Formula & Space group & Case & Theory & Change in net spin moment caused by a single vacancy [Bohr magnetons] \\
\hline
Ce3 Ge1 O8 & #121 & neutral Ce monovacancy & r²SCAN & 2 \\
Ge1 Li3 Mg5 Sb3 & #160 & neutral Mg monovacancy & r²SCAN & 0.00 \\
Au3 Mg5 & #140 & neutral Mg monovacancy & r²SCAN & 0.00 \\
As4 Si2 Sr3 & #15 & neutral Sr monovacancy & r²SCAN & 1.73 \\
Cd3 S4 Zn1 & #215 & neutral S monovacancy & r2SCAN+rVV10 & 0.00 \\
Ge1 O4 Sn1 & #113 & neutral O monovacancy & HSE & 0.00 \\
Heusler Ir₂MnGa & - & neutral Mn monovacancy & r²SCAN & 4.28 \\
YInS3 & Cmc21 & neutral S vacancy & HSE06+D3 & 0.00 \\
Hg3Al2Se6 & R3 & neutral Se vacancy & r²SCAN & 0.00 \\
In1 La3 Te6 & #36 & neutral In monovacancy & r²SCAN & 0.53 \\
CsAg3Se2 & C2/m & neutral Se vacancy & HSE & 0.00 \\
Hf3 In1 N2 & #194 & neutral N monovacancy & r²SCAN & 0.00 \\
Mg3Cd2Te5 & R3m & neutral Cd vacancy & r2SCAN+rVV10 & 0.00 \\
Ba2 Si1 Te4 & #11 & neutral Te monovacancy & r²SCAN & 0.00 \\
Li1 O4 Si1 V1 & #63 & neutral Si monovacancy & r2SCAN+U & 2 \\
Fe3GaGe2 & P6/mmm & neutral Fe vacancy & r²SCAN & 2.17 \\